With PBEsol, we obtain for Ba3Sr3Pb2SbGe3 (space group C2, No. 5) a bulk modulus of 33 GPa.
Calculations on SbSc3Se6 (space group P21/m, No. 11) with PET-OMat-S+D3(BJ) (machine-learned potential) yield a bulk modulus of 59 GPa.
With PBEsol, we obtain for NbW5Mo (space group Fmm2, No. 42) a bulk modulus of 295 GPa.
With PET-OMat-S (machine-learned potential), we obtain for Mo5Al2C3 (space group R-3m, No. 166) a bulk modulus of 197 GPa.